{"formula": "WSSe", "sg": "P3m1", "case": "+0.75% biaxial strain in the (0001) plane", "xc": "GFN1-xTB (tight binding)", "remark": "doubtful: it relaxed to a cell whose proportions differ from the given one's by over 8%", "harmonic mean of the directional hole effective masses [m_e]": 0.748, "energy relative to the unstrained structure [meV atom⁻¹]": 1.396, "mean biaxial stress (tension positive) [GPa]": 1.641}
{"formula": "Ca2ZnSO6", "sg": "R-3", "xc": "LDA", "harmonic mean of the directional hole effective masses [m_e]": 1.892}
{"formula": "CsRbMgI4", "sg": "#63", "xc": "TASK", "remark": "doubtful", "harmonic mean of the directional hole effective masses [m_e]": 2.007}
{"formula": "MgV2O5", "sg": "#63", "case": "uniaxial [001] strain of +2.4%", "xc": "PBEsol", "harmonic mean of the directional hole effective masses [m_e]": 5.101, "largest local magnetic moment (spin contribution) [Bohr magnetons]": 0.985, "energy relative to the unstrained structure [meV atom⁻¹]": 2.180, "tension-positive uniaxial stress [GPa]": 2.453}
{"formula": "HgZn6Se7", "sg": "R3m", "xc": "r2SCAN", "harmonic mean of the directional hole effective masses [m_e]": 0.368, "polycrystalline shear modulus in the Voigt-Reuss-Hill approximation [GPa]": 26.46, "modulus of elasticity (Hill average) [GPa]": 69.54, "C11 [GPa]": 102.3, "C12 [GPa]": 42.98}
{"formula": "C6Br6", "sg": "P21/c", "xc": "rVV10", "remark": "doubtful", "harmonic mean of the directional hole effective masses [m_e]": 1.534}
{"formula": "Sr2TeCl2", "sg": "#164", "xc": "HSE06+D3(BJ)", "remark": "doubtful", "harmonic mean of the directional hole effective masses [m_e]": 0.755}
{"formula": "Na2InBiI6", "sg": "#146", "case": "(0001)-plane biaxial strain: +0.5%", "xc": "LDA", "harmonic mean of the directional hole effective masses [m_e]": 0.515}
{"formula": "HfZr3Se8", "sg": "#115", "xc": "PBEsol", "remark": "doubtful: the gap is so narrow that the bands may be inverted", "harmonic mean of the directional hole effective masses [m_e]": 0.236}
{"formula": "Mo4SeTe7", "sg": "#156", "case": "(0001)-plane biaxial strain: -3.6%", "xc": "rev-vdW-DF2", "remark": "doubtful: two programs disagree under rev-vdW-DF2", "harmonic mean of the directional hole effective masses [m_e]": 0.808}
{"formula": "Cs2SCl4Br2", "sg": "#139", "xc": "HLE16", "harmonic mean of the directional hole effective masses [m_e]": 3.011}
{"formula": "C10H4Br2N4S4", "sg": "#14", "case": "pressure: 3 GPa", "xc": "r2SCAN+rVV10", "harmonic mean of the directional hole effective masses [m_e]": 1.036}